Simulation summary

* Li6O4 (P2/m): r²SCAN magnetization M 0.00 μB/atom
* HfO4Pd (P-3m1): r²SCAN magnetization M 0.00 μB/atom
* CaCd2Cl6 (Pnnm): r²SCAN magnetization M 0.00 μB/atom
* Ag2AuBi2Cs3 (C2/m): r²SCAN magnetization M 0.00 μB/atom
* MoN2V (P6_3/mmc): r²SCAN magnetization M 0.00 μB/atom
* FRhS (P6_3mc): r²SCAN magnetization M 0.00 μB/atom
* In4N5Y (Pmn2_1): r²SCAN magnetization M 0.00 μB/atom
* AsBaFMg (R-3m): r2SCAN+rVV10 magnetization M 0.00 μB/atom
* NaAl(CO3)2 (R-3): r²SCAN magnetization M 0.00 μB/atom
* La2CuTiO6 (Pmc21): HSE magnetization M 0.00 μB/atom
* Co4Ni7PtH (P4/mmm): r²SCAN magnetization M 0.95 μB/atom
* Sb4Ti3Y (Fmmm): r2SCAN+rVV10 magnetization M 0.00 μB/atom
* BeMgTe2 (P4_12_12): r2SCAN+rVV10 magnetization M 0.00 μB/atom
* Na7TaMo4Tc3O24 (P1): r2SCAN+U (remark: the magnetic order is undecided) magnetization M 0.00 μB/atom
* CoLiPd2 (P-6m2): r²SCAN magnetization M 0.58 μB/atom
* Be7B2C3 (R3m): r2SCANh magnetization M 0.00 μB/atom